Calculated properties

clean Al(111), Cl atom (bonded to W, and to Al of the surface; one of 4 alike) of intact adsorbed WCl5, surface coverage 0.91 nm⁻²
functional: r2SCAN+rVV10
remark: may be in another magnetic state
bond length Cl-W: 2.59 Å
bond length Cl-Al (to the surface): 2.43 Å
height above the adsorbate-free surface's top heavy atom: 2.4 Å